compound & space group & functional & r2SCAN band gap with spin-orbit coupling [eV] \\
\hline
CaZrO3 (calcium zirconate) & Cmcm & r2SCAN with spin–orbit coupling & 3.51 \\
Ba(NH3)2Se2 & P-1 & r2SCAN with spin–orbit coupling & 1.74 \\
Sr5OSe4 & I4 & r2SCAN with spin–orbit coupling & 2.71 \\
Sc2(SeO4)3 & P21/c & r2SCAN with spin–orbit coupling & 4.67 \\
sodium lithium niobium oxide (NaLiNb2O4) & P-3m1 & r2SCAN with spin–orbit coupling & 1.79 \\
cesium palladium fluoride (Cs2PdF6) & Fm-3m & r2SCAN with spin–orbit coupling & 2.75 \\
LiCuGeS3 & P21/m & r2SCAN with spin–orbit coupling & 0.34 \\
CaMg2MoN4 & Pmn21 & r2SCAN with spin–orbit coupling & 3.33 \\
AlH2P3O10·2H2O & P2/c & r2SCAN with spin–orbit coupling & 6.56 \\
CaSeF6 & R-3 & r2SCAN with spin–orbit coupling & 4.84 \\
indium sulfide (In5S4) & Pa-3 & r2SCAN with spin–orbit coupling & 0.35 \\
TlPaSiO5 & C2/c & r2SCAN with spin–orbit coupling & 2.64 \\
BaCaLaBiO6 & P42/nnm & r2SCAN with spin–orbit coupling & 2.86 \\
Sr2PtHfO6 & P21/c & r2SCAN with spin–orbit coupling & 2.11 \\
C22H18O8 & P-1 & r2SCAN with spin–orbit coupling & 2.89 \\
CsRb2Bi intermetallic & Fm-3m & r2SCAN with spin–orbit coupling & 0.54 \\
C9H13N5O6 & P-1 & r2SCAN with spin–orbit coupling & 2.30 \\
Cs2TlI3 & Immm & r2SCAN with spin–orbit coupling & 3.22 \\
C2H5ClN4 & P21/c & r2SCAN with spin–orbit coupling & 4.48 \\
rubidium potassium thallium iodide (Rb3KTl2I6) & C2/m & r2SCAN with spin–orbit coupling & 3.45 \\
TiSn9O20 & C2/m & r2SCAN with spin–orbit coupling & 2.21 \\
C11H8ClN5O7 & P-1 & r2SCAN with spin–orbit coupling & 1.68 \\
barium yttrium gold telluride (BaYAuTe3) & Cmcm & r2SCAN with spin–orbit coupling & 0.71 \\
calcium niobium oxide (CaNbO3) & P-1 & r2SCAN with spin–orbit coupling & 0.99 \\